DFT results

Compound & Symmetry & Case & Method & Result \\
\hline
W3VS7Te & P3m1, trigonal & - & PBEsol+DMFT & largest persistent d-electron local moment in the paramagnet 0.751 Bohr magnetons; largest instantaneous d-electron local moment 1.956 Bohr magnetons \\
ScIn2CrS6 & R3 & neutral Li interstitial, 40-atom cell & r²SCAN & calculated max. energy gap near EF 1.621 eV; calculated HOMO-LUMO gap 0.000 eV \\
Nb4IrPd3Si4 & Pm, monoclinic & substitutional Al on the Si site (site 4 of 4), 1 out of 8 & r²SCAN & cell length a 6.457 Å; lattice constant b 3.783 Å; c lattice constant 7.410 Å; ⟨d⟩ from the doped site to its 9 NNs 2.619 Å; relative variation of the volume per atom 0.618 % \\
AuAg4In & Cmmm, orthorhombic & - & SevenNet-0 (machine-learned potential) & bulk elastic modulus 93 GPa \\
RhSn2 & I4/mcm & Pd substituting for Rh, 1 in 8 & GGA-PBEsol & substitution energy E_sub 0.1 eV \\
Cu5Se2O & P21/m & S substituting for Se, 1 in 8 & GGA-PBEsol & cell length a 3.820 Å; lattice constant b 11.49 Å; c lattice constant 6.089 Å; ⟨d⟩ from the doped site to its 6 NNs 2.459 Å; relative variation of the volume per atom -0.725 % \\
AlB2-type titanium diboride & - & substitutional Ru on the Ti site, 1 out of 8 & OFR2 & mean density of states in a window of roughly ±0.4 eV centred on EF 0.252 states/eV per atom \\
Hf2Ni4ZnIn & P-3m1, trigonal & (10-10) facet, film thickness 3.6 Å & HSE & WF 3.7 eV \\